Computed values

When tetragonal Mo₅Er (P4/mmm, no. 123) is calculated with LDA (remark: doubtful: the run may have ended in a false, metastable or unconverged electronic or spin state), the density of states within about 0.2 eV of the Fermi level is 3.519 states/eV per atom and the largest spin moment on one atom is 0.000 μB. When rhombohedral Ga₂AuLa (R-3m, no. 166) is calculated with PBEsol, the density of states within about 0.2 eV of the Fermi level is 0.486 states/eV per atom and the mean Fermi velocity is 5.345 10⁵ m/s. We ran PBEsol+SOC on trigonal InGeCrF₆ (P3, no. 143) (+1.5% uniaxial deformation along [11-20]) and found that its magnetic moment is 0.33 μB/atom. When tetragonal GaNi₂Nb (P4/mmm, no. 123) is calculated with OFR2, the formation energy is -0.32 eV/atom.